First-principles data

formula, symmetry, method, result
rhombohedral LiSrF₃, R3̄c, HSE06 hybrid DFT, computed band gap Eg 9.70 eV
monoclinic KAl(CO₃)₂, C2/c, r2SCAN+rVV10, magnetization M 0.00 μB per atom
tetragonal La₂InSn₂, P4/mbm, DFT (PBE), crystal density 6.80 g/cc; energy relative to competing phases 16 meV per atom; E_coh per atom 4.11 eV per atom; total density of states (TDOS) at EF 0.61 per eV per atom
cubic KMgP, P2₁3, r2SCANh, heat of formation -0.65 eV per atom